First-principles data

r2SCAN+rVV10 predicts that InSe monolayer supported on Cu(100) has a vacuum-level shift ΔE_vac upon sheet adsorption of -0.170 eV.
GW (G₀W₀@r2SCAN) predicts that Cu2La2O2TeSe (P4mm, tetragonal) has a calculated Eg of 2.49 eV.
DFT-r2SCAN gives Co57Ni32Zr11 amorphous alloy (at.%) (remark: a learned potential made the glass; the density missed its lab check) a mean coordination by solid-angle shells of 12.350 and a mean bond length by solid-angle shells of 2.568 Å.
DFT-r2SCAN predicts that the 197Au Mössbauer spectrum of SnZn2AuBa (I4mm, tetragonal) has an Au quadrupole splitting of -0.45 mm/s, a principal EFG component Vzz at the Au site of -4.23 ×10²¹ V/m² and an Au-site field-gradient asymmetry parameter of 0.00.
r2SCAN+rVV10 predicts that NbAs(001)/RuSi(100) has an interface dipole Δ of -0.26 eV.
DFT-r2SCAN predicts that IrRh3Zr4 (I4/mmm, tetragonal) has a principal EFG component Vzz at the Ir site of 1.62 ×10²¹ V/m² and an Ir-site field-gradient asymmetry parameter of 0.00.
r2SCAN + SOC gives Sn6Fe4Y (I-42m, tetragonal) an orbital moment per Fe atom (M ∥ c) of 0.063 μ_B and a m_orb(Fe) for M ∥ a of 0.077 μ_B.
HSE06 + SOC predicts that holes in BaNb2O11P2 (R-3c, rhombohedral) (remark: The holes are so heavy that they may hop rather than move in bands, which the calculation assumes) has a Seebeck coefficient α for a doping density of 1e+18/cm³ at 600 K of 805 μV K⁻¹, a Seebeck coefficient α for a doping density of 1e+19/cm³ at 600 K of 607 μV K⁻¹, a Seebeck coefficient α for a doping density of 1e+20/cm³ at 600 K of 410 μV K⁻¹ and a Seebeck coefficient α for a doping density of 1e+21/cm³ at 600 K of 217 μV K⁻¹.
DFT-r2SCAN predicts that the 193Ir Mössbauer spectrum of In4PtIrLa2 (Amm2, orthorhombic) has an Ir quadrupole splitting of 3.42 mm/s, a principal EFG component Vzz at the Ir site of 20.8 ×10²¹ V/m² and an Ir-site field-gradient asymmetry parameter of 0.64.
r2SCAN with HSE06 band edges gives the barium self-interstitial in Zr7Ba2O16 (R-3, rhombohedral) (Δμ at the growth limit of lowest defect ΔHf) (remark: further charges may be stable) a formation energy (charge +2, Fermi level at VBM) of -1.77 eV and a formation energy (charge +1, Fermi level at VBM) of 2.32 eV.
r2SCAN + SOC predicts that ZnCo3Cr2 (P4/mmm, tetragonal) has an orbital moment per Cr atom (M ∥ c) of 0.003 μ_B and a m_orb(Cr) for M ∥ a of 0.000 μ_B.
HSE06 + SOC predicts that holes in Si2Te (Cmcm, orthorhombic) has a Seebeck coefficient α for a doping density of 1e+18/cm³ at 300 K of 1 μV K⁻¹.
DFT-r2SCAN gives PtMn2Ta (P4/mmm, tetragonal) a Mn-site field-gradient asymmetry parameter of 0.09.
DFT-r2SCAN predicts that GaCoTb3S7 (P63, hexagonal) has a mean Tb Bader volume of 16.0 Å3, a mean Co Bader volume of 10.6 Å3, a mean Ga Bader volume of 11.4 Å3 and a mean S Bader volume of 25.2 Å3.
r2SCAN with HSE06 band edges gives the potassium self-interstitial in KPO3 (P21/c, monoclinic) (Δμ at the growth limit of lowest defect ΔHf) (remark: further charges may be stable) an energy of defect formation with the Fermi level at the gap centre of 0.83 eV.
r2SCAN + SOC predicts that Zn3TiZr4 (P4/mmm, tetragonal) has a magnetocrystalline anisotropy energy per unit volume of 0.045 MJ/m³ and an anisotropy energy E_ani of 0.043 meV per magnetic atom.
DFT-r2SCAN gives ScNb3(PO4)6 (R3) (at 300 K) a 90% quantile of the κL-weighted phonon frequency distribution for a 100 nm grain size of 272 cm^-1.
r2SCAN+rVV10 gives K2HgPt(CN)6·2H2O (P21/c, monoclinic) a principal EFG component Vzz at the Hg site of -95.8 ×10²¹ V/m² and a Hg-site field-gradient asymmetry parameter of 0.20.
PBE0 predicts that L12-ordered Pt3Co has a formation enthalpy of -0.34 eV atom⁻¹.
DFT-r2SCAN predicts that Pt2IrMg (Cmmm, orthorhombic) has a principal EFG component Vzz at the Ir site of 11.3 ×10²¹ V/m² and an Ir-site field-gradient asymmetry parameter of 0.16.
DFT-r2SCAN predicts that NaCu3F8 (C2/m) has a mean Na Bader volume of 7.9 Å3, a mean Cu Bader volume of 8.2 Å3 and a mean F Bader volume of 13.3 Å3.
r2SCAN with HSE06 band edges gives oxygen on the sulfur site in Dy2OS2 (Pnma, orthorhombic) (4c position, (x, y, z) = (0.4, 0.25, 0.01), growth chemical potentials minimizing the defect's E_form) an energy of defect formation with the Fermi level at the gap centre of 1.24 eV.
r2SCAN + SOC gives C16H8Cl2Cu2N4O2 (P-1, triclinic) (remark: The undoped crystal's own electrons and holes change the coefficient by 10 μV/K or more up to 10¹⁹ per cm³ at 300 K, up to 10²⁰ at 600 K and up to 10²¹ at 900 K, and the second set's often at heavier doping and lower temperature too. Those values hang on the gap, and on giving electrons and holes the same relaxation time. r2SCAN usually makes a gap too narrow. HSE06 gives these bands a gap of 0.80 eV; The holes are so heavy that they may hop rather than move in bands, which the calculation assumes) an undoped Seebeck coefficient along the third-best conducting direction at 300 K of 26 μV K⁻¹, an undoped Seebeck coefficient along the third-best conducting direction at 600 K of 32 μV K⁻¹ and an undoped Seebeck coefficient along the third-best conducting direction at 900 K of 39 μV K⁻¹.
r2SCAN + SOC gives Rh3Ni3Cr2 (Pmmm, orthorhombic) a magnetocrystalline anisotropy energy per unit volume of 0.68 MJ/m³, an anisotropy energy E_ani of 0.084 meV per magnetic atom, a μ₀H_a of 7.5 T, a κ (magnetic hardness) of 4.04 and a theoretical maximum energy product of 10 kJ/m³.
HSE06 + SOC gives holes in SnAgLaTe3 (P21/m, monoclinic) a Seebeck coefficient α for a doping density of 1e+21/cm³ at 300 K of 18 μV K⁻¹.
r2SCAN with HSE06 band edges gives In on Zn's site in ZnAu2F8 (P21/c) (remark: further charges may be stable) a classical activation barrier to radiationless hole capture at a centre of charge 0 of 0.43 eV.
DFT-r2SCAN gives a neutral vacancy on the aluminum sublattice in Al8Mn4Lu (I4/mmm, tetragonal) (8i, frac. coords. 0.34 0 0, μ_Al at the Al-rich limit) a formation enthalpy of 2.26 eV.
r2SCAN with HSE06 band edges gives W on Ta's site in CsTaB2O6 (Pmn21) (in the growth that favours it most) a formation energy (charge +1, Fermi level at VBM) of -3.17 eV, a formation energy (charge 0, Fermi level at VBM) of 0.86 eV, a formation energy (charge -1, Fermi level at VBM) of 5.16 eV and a formation energy (charge -2, Fermi level at VBM) of 10.38 eV.
r2SCAN + SOC predicts that Al3FeV12 (Pmmm, orthorhombic) has a magnetocrystalline anisotropy energy per unit volume of 0.025 MJ/m³ and an anisotropy energy E_ani of 0.033 meV per magnetic atom.
r2SCAN with HSE06's shift predicts that amorphous Ge47As15Te38 (remark: a learned potential made the glass; this method failed a lab check: Tauc gap, between like materials) has a calculated optical band gap (Tauc) of 0.385 eV.
DFT-r2SCAN gives SnAgPt2 (P4/mmm, tetragonal) a principal EFG component Vzz at the Pt site of -15.5 ×10²¹ V/m² and a Pt-site field-gradient asymmetry parameter of 0.57.
DFT-r2SCAN gives PaSmGe2O8 (I-4m2, tetragonal) (remark: 4f levels left out) a formation energy E_f calculated with spin–orbit coupling (SOC) of -2.884 eV atom⁻¹.